{"formula": "isolated slab with 5 metal-atom layers built from bulk ferroelectric Pca21 HfO2 in the (111) orientation", "case": "polar along c, each face carrying 5 H2O per 45 Å² surface cell", "xc": "r²SCAN on r²SCAN+rVV10 geometries", "remark": "the same calculation in r2SCAN+rVV10 missed its lab check; includes the effect of the field from its faces' net charge", "energy of adsorption on the initially bare film, per H2O (negative when energetically favoured) [eV]": -1.070}
{"formula": "freestanding ZrO2 membrane with (001) faces and 2 cation layers, derived from the tetragonal P42/nmc polymorph", "case": "indexed with a = 3.6 Å, b = 3.6 Å, c = 5.2 Å, coverage of 2 H2O per 26 Å² on each surface", "xc": "HSE06 on r²SCAN+rVV10 geometries", "remark": "the same calculation in r2SCAN+rVV10 missed its lab check; the film left that phase as it relaxed, and what it became depends on the search", "energy of adsorption on the initially bare film, per H2O (negative when energetically favoured) [eV]": -0.995}
{"formula": "isolated slab with 2 metal-atom layers built from bulk ferroelectric Pca21 Hf0.5Zr0.5O2 in the (001) orientation", "case": "polar axis: c, cation order: alternating Hf/Zr planes, substitution: 2 F for one O, substitutions per face: 2 per 26 Å² cell, face labels: by as-cut polarization", "xc": "PBEsol on r²SCAN+rVV10 geometries", "remark": "not checked against measurements; the film left that phase as it relaxed, and what it became depends on the search; rough, as the bare film leaves this phase", "reaction energy relative to the bare film per O replaced by 2 F, consuming HF and releasing H2O (negative if favorable) [eV]": -2.198}